First-principles data

Formula, System, Method, Remark, Bader atomic charge of H [e]
"oxygen vacancy containing a single hydrogen atom, low-density amorphous InGaZnO4, 4.75 g/cc", "charge 0, with H bonded to In at 1.90 Å, In at 1.97 Å, and 2.65 Å from the nearest O", DFT (r2SCAN), a learned potential made the glass, -0.39
V_O+H complex in a-GaZnO with Ga:Zn = 1:1, "charge 0, with H bonded to Ga at 1.69 Å, Zn at 1.83 Å, and 2.60 Å from the nearest O", DFT (r2SCAN), a learned potential made the glass, -0.45